First-principles data

According to r2SCAN, ScRh3 in Pm-3m has a mass density of 9.93 g/cm3, an energy relative to competing phases of -45 meV/atom, a cohesive energy (E_coh) of 5.73 eV/atom and a density of states at the Fermi energy of 0.87 per eV per atom.